Computed values

ordered Hf0.5Zr0.5O2 (Pc, No. 7), tantalum on the hafnium site (Ta_{Hf}), net spin 0 μB at charge +1 and 1 μB at charge 0 by DD-r²SCAN (remark: such values missed their lab check) -> relaxation energy in charge state +1, from the equilibrium geometry of charge state 0 0.98 eV, mean number of phonons emitted (Huang–Rhys factor) on relaxing in charge state +1 from the charge 0 geometry 18, effective phonon energy at charge +1, +1/0 configuration coordinate 49 meV, relaxation energy in charge state 0, from the equilibrium geometry of charge state +1 0.91 eV, mean number of phonons emitted (Huang–Rhys factor) on relaxing in charge state 0 from the charge +1 geometry 17, effective phonon energy at charge 0, +1/0 configuration coordinate 47 meV
reactant complex for gas-phase abstraction from Al(CH3)3 by NH2 to give Al(CH2)(CH3)2 and NH3, doublet by ωB97X-D3(BJ) -> C–H distance (bond broken in the reaction) 1.09 Å, Mayer bond order for the carbon–hydrogen bond that undergoes cleavage in the reaction 0.96, distance between the N and H atoms that become bonded in the reaction 3.27 Å, Mayer bond order of the new N–H bond made by the reaction 0.00
SiF4 on free-standing monolayer MoS2 with 1/16 of the top-layer S atoms removed, coverage 0.72 per nm², intact by rev-vdW-DF2//r²SCAN+rVV10 (remark: not checked against measurements) -> E_ads (negative for stable adsorption) -0.21 eV
wurtzite ZnO, nitrogen on the oxygen site (N_{O}), charge +1, 2 unpaired electrons, no free-carrier scattering, 1e20 defects/cm³ by PBEsol (partly with r²SCAN force constants) + T-matrix and Boltzmann transport (remark: the same calculation in r2SCAN missed its lab check on dopants that give free carriers; the defect's scattering is probably a little low; leaves out scattering by the defect's spin or reorientation; from a small supercell, whose images affect the defect strongly; sensitive to a small gap between the defect's levels) -> mean defect scattering rate of 1.5 THz phonons 6.2 ns⁻¹, mean defect scattering rate of 2 THz phonons 23 ns⁻¹, mean defect scattering rate of 3 THz phonons 44 ns⁻¹, mean defect scattering rate of 4 THz phonons 40 ns⁻¹
gas-phase ion-pair formation e⁻ + TeCl(NHtBu) → TeCl⁻ + NHtBu⁺ (rearranged) + e⁻ by ωB97M-V//ωB97X-D3(BJ) (remark: not checked against measurements) -> minimum energy thermochemically required for the reaction at 0 K 4.83 eV
amorphous In-Ga oxide (In:Ga = 2:1), In atom (neighbours O at 2.14, 2.17, 2.17, 2.22 and 2.38 Å; H at 1.89 Å; nearest metal Ga at 3.13 Å; 1.89 Å from the defect) at interstitial H (charge -1; as H on metal; nearest metals In at 1.9 Å, In at 2.3 Å, Ga at 3.0 Å, Ga at 3.1 Å and In at 3.2 Å) by r2SCAN (remark: such values missed their lab check, which had only other elements; a learned potential made the glass; usually not the lowest form at this charge) -> ¹¹⁵In NQCC (C_Q) 181 MHz, electric-field-gradient (EFG) asymmetry η 0.76
zincblende InP, defect pair of a phosphorus antisite on the indium site and silicon on the indium site (P_{In}–Si_{In}), charge +1, atom: In with 4 P at 2.54 to 2.64 Å, 4.1 Å from the defect by r2SCAN -> ground-state Bader charge of In 0.83 e, Bader charge difference Δq of In (defective minus pristine crystal) 0.01 e
InAlP2 (P-4m2) with Zn on 3.12% of the Al sites (3.4×10²⁰ cm⁻³), ordered alloy, periodic array of neutral dopants, at the undoped r2SCAN lattice, no spin-orbit coupling by LAK on r²SCAN geometries (remark: not checked against measurements) -> valence band maximum relative to the Fermi level in the undoped crystal with the same hole density and a uniform neutralising background 0.141 eV
corundum (Al2O3), defect pair of gallium on the aluminum site and magnesium on the aluminum site (Ga_{Al}–Mg_{Al}), charge +2, spin 3/2, about C1 symmetry, nucleus: Mg with 6 O at 1.89 to 2.22 Å, part of the defect, 3.25 Å from the atom with the most spin by PBEsol on HSE06 geometries -> ²⁵Mg nuclear quadrupole coupling constant 14.2 MHz, net unpaired spin inside the atomic Voronoi polyhedron -0.001 electrons
Mo(110)-(2×1) with 0.5 ML of O in threefold hollow sites, C atom (in C3H8N; bonded to 3 H and C) of reacted Hf(NEtMe)4 (split into C9H24HfN3 (on Mo and O) and C3H8N (on Mo)), coverage 0.55 per nm² by PBEsol ΔSCF on r²SCAN+rVV10 geometries (remark: not checked against measurements; other products may be lower) -> core-level C 1s binding-energy shift (relative to C bonded to 3 H and C in gaseous Hf(NEtMe)4, after adding the adsorbate-free surface's work function) -0.24 eV
thermal ALD of ScSi on Sc/Si-terminated ScSi(010) (axes c < a < b) from Sc(MeCp)3, then SiH3N(CH3)2, doses: 10 Pa for 2 s then 100 Pa for 10 s, with 5 s purges by a mean-field microkinetic model on r²SCAN+rVV10//rev-vdW-DF2 (worse than guessing on published processes) (remark: this model missed its lab check; the model has no silicide that is richer in Si; growth from the precursor alone may be false; the precursor already loosens a ligand as it lands; the model has no sink for the precursor's carbon, so any that stays limits growth; no growth of ScSi, with solid SiC favoured; that may be false, as this functional puts deposition too far uphill) -> net GPC (Sc, 100 °C) 0.00 atoms/nm², net GPC (Sc, 300 °C) 0.0068 atoms/nm², net GPC (Sc, 400 °C) 0.00 atoms/nm²
monoclinic HfO2, defect pair of magnesium on the hafnium site and tungsten on the hafnium site (Mg_{Hf}–W_{Hf}), charge -2, spin 1, about C1 symmetry, nucleus: Mg with 6 O at 2.03 to 2.25 Å, part of the defect, 3.16 Å from the atom with the most spin by HSE06 -> ²⁵Mg nuclear quadrupole coupling constant 3.70 MHz, EFG asymmetry (Vxx − Vyy)/Vzz 0.09, net unpaired spin inside the atomic Voronoi polyhedron 0.002 electrons, s contribution to the site's PAW-sphere spin magnetisation 0.001 electrons
rutile TiO2 with 3 Ta for Ti and 1 Li for Ti in 16 formula units, lowest arrangement found, stress-free, space group Cm, the ideal rutile cell's axes a ≤ b by PBEsol (remark: the same calculation in PBEsol on the r2SCAN+rVV10 structure missed its lab check; the rutile cell can't hold a distortion that may lower it) -> electronic dielectric constant along a 6.65, ε∞ (E ∥ b) 6.65, cc component of the high-frequency dielectric tensor ε∞ 7.74
the reaction CoCl2* → CoCl* + Cl* on Al/Co-terminated CoAl(110) precovered with 3.3 CH3CH(CH2)CH3 per nm², 0.91 nm² cell by optB88-vdW//rev-vdW-DF2 (remark: the same calculation in rev-vdW-DF2 missed its lab check on clean surfaces' barriers; the saddle has no imaginary mode on a rigid slab; the barrier may be too low, as DFT didn't follow the whole path) -> barrier height from the adsorbed reactant to the transition state 0.16 eV, reverse barrier referenced to the products adsorbed separately 1.18 eV, transition-state energy referenced to the vapour-phase reactant -2.86 eV
the aqueous equilibrium [Ce(H2O)8]³⁺ + NO3⁻ ⇌ [Ce(NO3)(H2O)7]²⁺ + H2O, ligand, in any protonation state: nitrate by r²SCAN-D4/SMD//B3LYP-D4 with 12 explicit outer waters (remark: the same calculation in ωB97M-V/SMD missed its lab check; the method's mean absolute error on like measurements is 2.9 log units; Ce's f orbital was held fixed, which can move it by several kJ/mol) -> log10 of the complex formation constant at 25 °C 5.0
single Pt adatom on a MoSe2 monolayer by r²SCAN+rVV10 (remark: this method missed its lab check on barriers) -> minimum activation energy for surface diffusion by hopping 0.676 eV
thermal atomic layer deposition of ruthenium from (p-cymene)(1,3-cyclohexadiene)ruthenium and H2 on the Ru(10-15) surface, doses: 10 Pa for 2 s then 100 Pa for 10 s, with 5 s purges, chd: 1,3-cyclohexadiene, cymene: p-cymene by a mean-field microkinetic model on RPBE//rev-vdW-DF2 (worse than guessing on published processes) (remark: this model missed its lab check; every site acts as a step edge in the model; the precursor already loosens a ligand as it lands; the model has no sink for the precursor's carbon, so any that stays limits growth; unlimited, CVD-like growth from an endless supply of gas, with solid C favoured) -> net GPC (Ru, 200 °C) 52 atoms/nm², net GPC (Ru, 400 °C) 5800 atoms/nm²
titanium cluster (n = 4) on a bare TaN(100) substrate in the distorted cubic phase, lowest form found, unreacted with the surface by RPBE (remark: the same calculation in r2SCAN+rVV10 missed its lab check; the intact adatom is only metastable; rests on an intact structure that is metastable against reacting with the surface; a soft, vacancy-free slab, unlike the real crystal) -> binding energy per atom relative to isolated adatoms (positive = bound) 0.64 eV, single-atom removal energy, referenced to an isolated adatom on the surface 1.60 eV
4H-SiC (P63mc), Mg on Si's site next to P on C's site, 4H polytype, charge 0, Cs but nearly C3v symmetry, local vibrational mode: the 4th highest of 4, mostly of atoms other than the defect's Mg, in a phonon gap by r2SCAN (remark: its lab check passed, but had no case like this) -> harmonic vibrational wavenumber 695 cm-1, harmonic frequency with ²⁶Mg replacing ²⁴Mg at the defect's Mg site 694 cm-1
beta-Si3N4 (P63/m, No. 176), defect pair of boron on the silicon site and magnesium on the silicon site (B_{Si}–Mg_{Si}), charge 0, spin 1/2, about C1 symmetry by PBEsol on HSE06 geometries -> sum of B atomic spin populations 0.00 electrons, sum of Mg atomic spin populations 0.00 electrons, sum of N atomic spin populations 0.93 electrons, sum of Si atomic spin populations 0.06 electrons
H/Ge(100)-(2×1) with H-Ge-Ge-H dimers, etch step (*Ge)2GeCl2 → the surface without it + GeCl2(g) (GeCl2 leaving; once the site has reacted with 1 HCl), 1.28 nm² cell by r²SCAN+rVV10 (remark: not checked against measurements) -> ΔE to the adsorbed products, before desorption 2.00 eV
GaN(0001), with NH2 on three in four of the top Ga atoms and NH3 on the rest, surface N atom (bonded to 3 H and Ga; donating 2 H bonds to N, donating an H bond to O; 0.1 Å below the adsorbate-free surface's top heavy atom) beside reacted acetic acid (split into C2H3O2 (with no bond to the surface) and H (on N)), coverage 0.95 per nm² by r²SCAN on r²SCAN+rVV10 geometries (remark: the slab has an unscreened polarization field; other products may be lower) -> ground-state Bader charge of N -1.40 e, Bader charge of N with the core hole (hole charge included) -1.35 e
bare, unpassivated (100) TiN, C atom (in C4H12HfN2; bonded to 3 H and N; C-N 1.46 Å; one of 3 alike) of the adsorbed product of the step Hf(NMe2)3* → Hf(NMe2)2* + NMe2* (earlier: Hf(NMe2)4 dissociates at its bond to NMe2), coverage 0.86 per nm² by r²SCAN+rVV10 (remark: the program warned about the relaxation's electronic state; the product may have lower forms) -> C-H bond length (min) 1.09 Å, d_max(C–H) 1.11 Å, height above the topmost non-hydrogen atom of the adsorbate-free surface 2.8 Å
peroxyacetic acid/HF oxidation of the Ge-Ge bond in Ge(GeH3)2(OH)-GeH3, a cluster model of germanium, in water, 3 further explicit waters, etchant at 1 mol/L, its parts already together, multistep oxidation by ωB97M-V/C-PCM//B3LYP-D4 (remark: this method missed its lab check; probably too high, as this functional overestimates saddles with a long O-O bond) -> Gibbs energy of the second transition state relative to the separated reactants, 2 Ge-O bonds form, Ge-Ge breaks and O-O breaks, 25 °C 117.1 kJ mol⁻¹
hexagonal La2O3, zinc on the lanthanum site (Zn_{La}), charge +1, spin 1, about Cs symmetry, nucleus: La with 7 O at 2.34 to 2.80 Å, 2.76 Å from the atom with the most spin, mean of 2 alike by HSE06 (remark: a lower, rearranged state exists) -> net unpaired spin inside the atomic Voronoi polyhedron -0.004 electrons, d-orbital spin population in the atom's PAW sphere -0.003 electrons
gas-phase protonolysis TS for AlH(CH3)2 + H2O2 → AlH(CH3)(OOH) + CH4, singlet path by ωB97X-D3(BJ) -> imaginary frequency magnitude 1143 cm-1, r(Al–H) for the extra bond linking the two reactants 1.83 Å, Mayer bond order (MBO) of the additional Al–H bond linking the reactants 0.13, Hirshfeld charge of the first reactant fragment -0.01 e
Ir(acac)3 adsorbed on Ir(211) precovered with 1.1 acac per nm², 1.82 nm² cell, acac: acetylacetonate by rev-vdW-DF2 -> net QTAIM charge on the adsorbate -0.07 e, work function change upon adsorption, ΔΦ -0.79 eV, highest harmonic vibrational frequency of the adsorbate 3109 cm-1
ligand-exchange pathway from MoO(CH3)3Cl + Al(CH3)3 to MoO(CH3)4 + Al(CH3)2Cl in the gas phase by ωB97X-D3(BJ) -> distance between the newly bonded Mo and C atoms in the first product 2.11 Å, Mayer bond order (MBO) of the newly formed Mo–C bond in the first product 1.07, q_Hirshfeld(Mo) in product 1 0.82 e, d(Al–Cl) of the new bond in the second product 2.11 Å, Al–Cl Mayer bond order in the second product (new bond) 1.14, Hirshfeld atomic charge of Al in the second reaction product 0.58 e
reaction Rh(Me-amd)(CO)2* → Rh(Me-amd)(CO)* + CO* on Rh(111) precovered with 5.7 NH per nm², 1.57 nm² cell, Me-amd: N,N'-dimethylacetamidinate by RPBE//rev-vdW-DF2 -> barrier height from the adsorbed reactant to the transition state 0.31 eV, transition-state energy referenced to the vapour-phase reactant 0.04 eV, ΔΔE_TS (covered − clean, each vs. gas phase) 0.62 eV
aqueous cleavage of the Sn-O bond of Sn(OH)3-OGa(OH)2(H2O) (a cluster model of an oxide of In, Ga, Zn or Sn, such as IGZO or ITO) by H2O2 (keeping its O-O bond), 3 further explicit waters, etchant at 1 mol/L, a path on which the metal first binds the new group by PBE0-D3(BJ)/SMD//B3LYP-D4 (remark: this method missed its lab check; includes the metal's uptake of water; the metal may hold too few waters; forms with a further bridge, which can be much lower, were left out) -> Gibbs free energy of the product complex relative to the separated reactants at 25 °C -29.5 kJ mol⁻¹
the aqueous equilibrium [Pb(C5H7O2)(H2O)3]⁺ ⇌ [Pb(C5H7O2)(OH)] + 2 H2O + H⁺, ligand, in any protonation state: acetylacetonate by ωB97M-V/C-PCM//B3LYP-D4 with no outer waters and a literature proton hydration energy (remark: the same calculation in ωB97M-V/SMD missed its lab check) -> −log Ka at 25 °C 5.9
am-Ga2O3, O atom (bonded to 3 Ga at 1.86 to 1.92 Å) (the higher in coupling of 2 such), defect-free, quenched sample 6 by HSE06 on r²SCAN geometries (remark: such values missed their lab check; a learned potential made the glass) -> ¹⁷O NMR quadrupolar coupling parameter C_Q 6.15 MHz